r²SCAN+U gives BaNiO4Y (Pnma) an atomic volume of 13.2 Å^3/atom. DFT-r2SCAN gives Zr2NiGe2 (C2/m) a net magnetic moment μ of 0.00 μB/atom. DFT-r2SCAN gives Al5B3 (P21/m) (non-spin-polarized) an atomic volume of 13.0 Å^3/atom. r²SCAN+rVV10 gives AsIn3S6 (C2/c) an E_f of -0.60 eV atom⁻¹. DFT-r2SCAN predicts that CaIrLa2O6 (C2/m) (remark: the magnetic order is undecided) has a maximum local magnetic moment of 0.49 μ_B, a magnetic polarization J of 0.08 T, an absolute DOS spin polarization at EF of 100 % and an energy of the lowest non-ferromagnetic order relative to the ferromagnetic state of 0.0 meV per magnetic atom. DFT-r2SCAN gives PdRuMoO6 (P-1) a density of 6.57 g/cm³, an E_hull (compound itself excluded from the hull) of 79 meV atom⁻¹, a cohesive energy of 5.04 eV atom⁻¹ and a total density of states (TDOS) at EF of 0.20 per eV per atom. DFT-r2SCAN gives CInMn2 (P63/mmc) a net magnetic moment μ of 0.00 μB/atom. DFT-HSE06 predicts that AlLaO4Sr (I4mm) has a computed Eg of 4.56 eV. DFT-r2SCAN predicts that Ca2Fe2N5Ta (Cmc21) has a net magnetic moment μ of 0.00 μB/atom. DFT-r2SCAN gives NaV2O4 (Cmcm) a computed Eg of 0.07 eV. r²SCAN+rVV10 gives GaCrMoTe4 (P21/m) a density of 6.62 g/cm³, an E_hull (compound itself excluded from the hull) of 82 meV atom⁻¹, a cohesive energy of 3.56 eV atom⁻¹ and a total density of states (TDOS) at EF of 0.20 per eV per atom. r²SCAN+rVV10 gives Co2La2S5 (C2/m) an atomic volume of 24.1 Å^3/atom. DFT-r2SCAN gives the (110) facet of CdF2O2Te (I41md) (remark: perhaps lowered by a distortion) an E_surf of 0.38 J/m2. DFT (HSE06) predicts that Fe2MnNi6O16Si3 (R3m) (start: HSE06) has a HSE06 band gap before the G0W0 quasiparticle correction of 2.03 eV. r²SCAN+U gives Ti2RuO6 (P-421m) a computed Eg^dir of 0.50 eV. r²SCAN+U predicts that AgHf2O7V (P-3) (non-spin-polarized) has an atomic volume of 14.1 Å^3/atom. r²SCAN+rVV10 gives ScTeI7 (R-3) a computed Eg^dir of 1.84 eV. In experiments on MgTe (phase not stated), the formation enthalpy is -50 kcal/mol (298 K). r²SCAN+rVV10 predicts that MgTe (R-3m) has an E_f of -0.67 eV atom⁻¹. DFT (HSE06) gives YMoO3 (Pnma) a HSE06 band gap before the G0W0 quasiparticle correction of 2.86 eV. DFT-r2SCAN gives Y2Fe2CoIr (C2/m) a maximum local magnetic moment of 2.84 μ_B, a magnetic polarization J of 0.69 T, an absolute DOS spin polarization at EF of 47 % and an energy of the lowest non-ferromagnetic order relative to the ferromagnetic state of 65 meV per magnetic atom. DFT-r2SCAN gives BaHfTe2 (P63/mmc) an E_f of -1.14 eV atom⁻¹. r²SCAN+rVV10 predicts that As2Cr2Cu (P-6m2) has a density of 6.44 g/cm³, an E_hull (compound itself excluded from the hull) of 205 meV atom⁻¹, a cohesive energy of 3.67 eV atom⁻¹ and a total density of states (TDOS) at EF of 0.36 per eV per atom. DFT-r2SCAN predicts that Lu2O5Zr (I-4m2) has an atomic volume of 13.1 Å^3/atom. DFT-HSE06 gives Cd6Se5Te (P3m1) a computed Eg of 0.85 eV. Measurements on Mn3Si (β) find a density of 6.6 g/cm³ (phase stable above 600°, X-ray). DFT-r2SCAN predicts that Mn3Si (Pm-3n) has a density of 6.28 g/cm³, an E_hull (compound itself excluded from the hull) of 111 meV atom⁻¹, a cohesive energy of 3.76 eV atom⁻¹ and a total density of states (TDOS) at EF of 0.64 per eV per atom. DFT-r2SCAN predicts that Ir2ReRu (Cmcm) has a density of 19.85 g/cm³, an E_hull (compound itself excluded from the hull) of -11 meV atom⁻¹, a cohesive energy of 7.23 eV atom⁻¹ and a total density of states (TDOS) at EF of 0.59 per eV per atom. r²SCAN+rVV10 predicts that CoCuSe2 (R3m) has a net magnetic moment μ of 0.00 μB/atom. DFT-r2SCAN predicts that CuO2Pb (Imma) has a net magnetic moment μ of 0.00 μB/atom. DFT-r2SCAN predicts that Ag3O3Sc (R-3c) has a density of 6.56 g/cm³, an E_hull (compound itself excluded from the hull) of 61 meV atom⁻¹ and a cohesive energy of 4.45 eV atom⁻¹. DFT-r2SCAN predicts that Cu2Ni3W (C2/m) has an E_f of 0.07 eV atom⁻¹. DFT-r2SCAN predicts that CaPd4Si2 (P42/mnm) has an atomic volume of 16.3 Å^3/atom. HSEsol gives CsPaSe3 (Pnma) an E_f of -1.55 eV atom⁻¹.